Simulation summary

When the ionizing electron–WF(OH) collision producing WF + OH⁺ + 2e in the gas phase is calculated with PBE0-D3(BJ)//ωB97X-D3(BJ) (remark: not checked against measurements; a ground state's spin is unsure), the thermochemical threshold energy at 0 K is 18.01 eV.
We ran ωB97M-V//ωB97X-D3(BJ) on the gas-phase DEA reaction SiF₂ + e⁻ → SiF + F⁻ (remark: not checked against measurements) and found that its thermochemical threshold energy at 0 K is 3.33 eV.
When the gas-phase ion-pair formation e⁻ + IrCp(CO)(SMe2) → IrCp(SMe2)⁻ + CO⁺ + e⁻ is calculated with PBE0-D3(BJ)//ωB97X-D3(BJ) (remark: not checked against measurements), the thermochemical threshold energy at 0 K is 16.49 eV.
When the electron-induced loss of a singly charged hydrogen cation from gas-phase CHClI leaving neutral CClI and 2 free electrons is calculated with r2SCAN-D4//ωB97X-D3(BJ) (remark: not checked against measurements), the thermochemical threshold energy at 0 K is 17.45 eV.